Simulation summary

Within r2SCAN+rVV10, a film of Ta4AlC3(0001) on SrSnO3(001) (remark: this method failed a lab check: work of separation) is found to have a W_sep of 3.64 J/m^2.
P42/mnm TaO2(100) on I41/a CaZnF4(112) was studied in r2SCAN+rVV10 (remark: this method failed a lab check: work of separation), where its W_sep equals 1.52 J/m^2.
Within r2SCAN+rVV10, Pb(001)/LiNbO3(11−20) (remark: this method failed a lab check: a work of adhesion's change between two substrates) is found to have a W_sep of 0.37 J/m^2, an effective work of adhesion min(W_sep, 2γ_metal) of 0.37 J/m^2 and an equilibrium wetting angle θeq of 102 deg.
TiAl(101)/Ti-ended Ti2SnC(0001) was studied in r2SCAN+rVV10, where its W_sep equals 4.00 J/m^2, its effective work of adhesion min(W_sep, 2γ_metal) equals 4.00 J/m^2, its equilibrium wetting angle θeq equals 17 deg and its interfacial separation equals 2.43 angstrom.
Within r2SCAN+rVV10, a film of AgInS2(101) on CdGeAs2(101), fit 2 is found to have a W_sep of 0.64 J/m^2, a minimum atom–atom separation across the interface of 2.56 angstrom and an interfacial dipole step Δ_dip of 1.04 eV.
Within r2SCAN+rVV10, a film of LaRu2(100) on BaTe3(001) (remark: this method failed a lab check: work of separation) is found to have a W_sep of 2.25 J/m^2.
I-42d CuAlS2(110) on P-4m2 AlInAs2(100) [zincblende (110)] was studied in r2SCAN+rVV10, where its W_sep equals 0.52 J/m^2, its closest atomic contact across the interface equals 2.28 angstrom and its interface dipole (ID) equals 0.65 eV.
Within r2SCAN+rVV10, Mo(110) on TiSi-ended Ti5Si3(0001) (Mn5Si3 structure) is found to have a W_sep of 4.57 J/m^2, an effective work of adhesion min(W_sep, 2γ_metal) of 4.57 J/m^2, an equilibrium wetting angle θeq of 69 deg and an interfacial separation of 1.95 angstrom.
Within r2SCAN+rVV10, a film of Pt3Te4(0001) on Cu2CdSiS4(110) (remark: this method failed a lab check: work of separation) is found to have a W_sep of 0.32 J/m^2.
F-43m ZnS(110) on F-43m ZnTe(110) was studied in r2SCAN+rVV10, where its W_sep equals 0.17 J/m^2, its closest atomic contact across the interface equals 3.53 angstrom and its interface dipole (ID) equals 0.03 eV.
a film of ScAlO3(001) on K3AuO(110) was studied in r2SCAN+rVV10, where its W_sep equals 1.04 J/m^2, its closest atomic contact across the interface equals 1.98 angstrom and its interface dipole (ID) equals 4.46 eV.
Within r2SCAN+rVV10, a film of Ni3N(11-21) on NbGa3(101) is found to have a W_sep of 3.65 J/m^2, a closest atomic contact across the interface of 2.02 angstrom and a Φ(film) − Φ(substrate) of 0.55 eV.
Cu(111)/HfN(110) was studied in r2SCAN+rVV10, where its W_sep equals 3.10 J/m^2, its effective work of adhesion min(W_sep, 2γ_metal) equals 3.10 J/m^2, its equilibrium wetting angle θeq equals 48 deg and its interfacial separation equals 2.18 angstrom.
a film of HfN(100) on TaN(10-10) (P-6m2) was studied in r2SCAN+rVV10, where its W_sep equals 2.38 J/m^2, its closest atomic contact across the interface equals 2.22 angstrom and its Φ(film) − Φ(substrate) equals -3.23 eV.
Au(111)/CaCO3(10−14) was studied in r2SCAN+rVV10 (remark: this method failed a lab check: a work of adhesion's change between two substrates), where its W_sep equals 0.52 J/m^2, its effective work of adhesion min(W_sep, 2γ_metal) equals 0.52 J/m^2 and its equilibrium wetting angle θeq equals 125 deg.
a film of TaB(010) on Ta2O5(111) was studied in r2SCAN+rVV10 (remark: this method failed a lab check: work of separation), where its W_sep equals 3.31 J/m^2.
a film of BaAgSb(10-10) on La2SiO5(010) was studied in r2SCAN+rVV10, where its W_sep equals 0.46 J/m^2, its closest atomic contact across the interface equals 2.43 angstrom and its interface dipole (ID) equals 0.44 eV.
a film of MoP(10-10) on Sc2Si2O7(110) was studied in r2SCAN+rVV10 (remark: this method failed a lab check: work of separation), where its W_sep equals 0.41 J/m^2.
a film of K(100) on MgO(100) was studied in r2SCAN+rVV10 (remark: this method failed a lab check: work of separation), where its W_sep equals 0.20 J/m^2.
Within r2SCAN+rVV10, Pd(001)/Ti-ended Ti3AlC2(0001) (remark: this method failed its lab check) is found to have a W_sep of 5.79 J/m^2, an effective work of adhesion min(W_sep, 2γ_metal) of 4.20 J/m^2 and an equilibrium wetting angle θeq of 0 deg.
Within r2SCAN+rVV10, Sr(001) on Zr-ended ZrB2(0001) (aluminium diboride structure) is found to have a W_sep of 1.63 J/m^2, an effective work of adhesion min(W_sep, 2γ_metal) of 0.84 J/m^2, an equilibrium wetting angle θeq of 0 deg and an interfacial separation of 3.18 angstrom.
Within r2SCAN+rVV10, a film of YNbO4(22-1) on SrGeO3(10-1) is found to have a W_sep of 1.12 J/m^2, a closest atomic contact across the interface of 2.00 angstrom and an interface dipole (ID) of 0.53 eV.
a film of CaMoO4(001) on LaBO3(101) was studied in r2SCAN+rVV10, where its W_sep equals 0.93 J/m^2, its closest atomic contact across the interface equals 2.43 angstrom and its interface dipole (ID) equals 1.20 eV.
Within r2SCAN+rVV10, a film of ScPd3(100) on ZnRh2O4(100) (remark: this method failed a lab check: work of separation) is found to have a W_sep of 4.13 J/m^2.
Within r2SCAN+rVV10, V(110)/La2O3(0001) (remark: this method failed a lab check: a work of adhesion's change between two substrates) is found to have a W_sep of 1.99 J/m^2, an effective work of adhesion min(W_sep, 2γ_metal) of 1.99 J/m^2 and an equilibrium wetting angle θeq of 109 deg.
a film of Ge2ON2(110) on YScO3(110) was studied in r2SCAN+rVV10, where its W_sep equals 2.28 J/m^2, its closest atomic contact across the interface equals 1.75 angstrom and its interface dipole (ID) equals 0.83 eV.
Within r2SCAN+rVV10, a film of Pd5B2(100) on LaTaO4(001) (remark: this method failed a lab check: work of separation) is found to have a W_sep of 1.16 J/m^2.
Within r2SCAN+rVV10, I4/mmm La2O2Te(101) on P42/mnm SnO2(110) is found to have a W_sep of 0.98 J/m^2, a closest atomic contact across the interface of 2.41 angstrom and an interface dipole (ID) of -2.51 eV.
Within r2SCAN+rVV10, a film of InAs(110) on cubic CdS(110) is found to have a W_sep of 1.24 J/m^2, a minimum atom–atom separation across the interface of 2.55 angstrom and an interfacial dipole step Δ_dip of -0.28 eV.
Within r2SCAN+rVV10, a film of SrNb4O6(001) on SrAg5(0001) is found to have a W_sep of 1.18 J/m^2, a closest atomic contact across the interface of 2.59 angstrom and a Φ(film) − Φ(substrate) of -0.83 eV.
Within r2SCAN+rVV10, Hf(0001)/graphite-type C(0001) (remark: this method failed its lab check) is found to have a W_sep of 1.64 J/m^2, an effective work of adhesion min(W_sep, 2γ_metal) of 1.64 J/m^2 and an equilibrium wetting angle θeq of 104 deg.
Within r2SCAN+rVV10, a film of Tm2O2S(0001) on RbLaS2(0001) is found to have a W_sep of 0.17 J/m^2, a closest atomic contact across the interface of 3.13 angstrom and an interface dipole (ID) of 0.26 eV.